Calculated properties

Compound  Space group  Theory  γ_surf [J/m2]
IrZn₃ (111)  Pm3̄m  DFT-r2SCAN  1.09
sigma-phase Nb₂Al (100)  -  DFT-r2SCAN  2.40